First-principles data

## Al₄CoPt₂Ta in P4/mmm, No. 123
r²SCAN results
remark: doubtful: it includes the strain energy of another functional's geometry
formation energy: -0.6 eV/atom

## Cd₂SiTe₄ in I4̄2m, No. 121
GGA-PBEsol results
formation energy: -0.2 eV/atom

## InS₂Sc in P2, No. 3
PET-MAD-S 1.6 (machine-learned potential) results
formation energy: -1.3 eV/atom

## Sr2ScAuO6 in Fm-3m
r²SCAN results
formation energy: -2.3 eV/atom